ScHfRhZn (110) (space group P4mm), slab thickness = 6.9 Å / r2SCAN+SOC / work function: 4.00 eV